Simulation summary

HSE06@PBE gives the (110) surface of pyrite-type MgTe2 in Pa-3 (9.9 Å film) a calculated band-gap energy of 1.8 eV.
r2SCAN+rVV10 predicts that Ni3Ca2O8 in #12 has a calculated band-gap energy of 1.0 eV.